clean Ge(001)-2×1, strained by −3.0% in its plane, reaction Si2H6(g) → SiH3* + SiH3* (dissociative adsorption; the two halves go to the two atoms of one dimer) at whichever two nearby dimer atoms give the lowest path (bare Ge and bare Ge), 2.41 nm² cell; HSE06-D3(BJ)//r2SCAN+rVV10 (remark: not checked against measurements); E_ads before reaction (negative = bound) -0.73 eV; E_rxn (product vs. separated reactants) -2.11 eV
clean silicon (111) surface with a 2×2 array of adatoms, reaction SbCl3(g) → SbCl2* + Cl* (dissociative adsorption; SbCl2 goes to the Si rest atom and Cl to the Si adatom) at an adatom and the nearest rest atom (bare Si and bare Si), 1.54 nm² slab cell; HSE06-D3(BJ)//r2SCAN+rVV10 (remark: not checked against measurements); E_ads before reaction (negative = bound) -1.03 eV; best-site reaction energy, separated reactants to product (best of the sites found) -3.10 eV
α-cristobalite SiO2(101) with 4.9 single silanols per nm², reaction O-AlH2(NEtMe2)* + H2O → O-AlH(OH)(NEtMe2)* + H2 (co-reactant's ligand exchange; following O-H* + AlH3(NEtMe2) → O-AlH2(NEtMe2)* + H2; the grafted Al is bonded to one O of the surface), 1.63 nm² cell; r2SCAN+rVV10 (remark: not checked against measurements); adsorption energy E_ads of the reactant (negative = exothermic) -0.76 eV; final-state energy with the by-product desorbed, referenced to the isolated reactants -1.64 eV; ΔE (separated reactants → adsorbed products, before desorption) -1.71 eV; ΔE for desorption of the volatile product 0.07 eV
F/NH-terminated β-Si3N4(0001) (6.0 F/nm², 6.0 NH/nm²), ligand transfer F* + AlCl2(CH3) → Cl* + AlFCl(CH3), which hands Cl to a top Si atom (originally bonded to 3 N and 1 F), lateral cell area of 1.50 nm²; RPBE//r2SCAN+rVV10 (remark: not checked against measurements); E_ads before reaction (negative = bound) 0.01 eV; energy change of reaction, separated reactants to products after desorption 0.47 eV; reaction energy before product desorption, relative to the separated reactants 0.45 eV; desorption energy of the gaseous reaction product 0.02 eV
otherwise H-covered Ge(001) with a (2×1) reconstruction, reaction SbH3(g) → SbH2* + H* (dissociative adsorption; SbH2 goes to the Sn atom and H to the Ge atom) at the two atoms of one dimer (bare Ge and bare Sn), 2.56 nm² slab cell; HSE06-D3(BJ)//r2SCAN+rVV10 with a ωB97M-V cluster correction (remark: not checked against measurements); E_ads before reaction (negative = bound) -0.91 eV